First-principles data

## Ru<sub>2</sub>FeAl (Fm-3m, cubic)
LDA results
remark: not the ground state
magnetic moment per atom: 0.71 μ_B/atom

## MoCo<sub>3</sub>Pt<sub>2</sub>Ni<sub>2</sub> (P-4m2, tetragonal), at a pressure of 4 GPa
PBEsol results
mean atomic volume: 12.0 Å³ per atom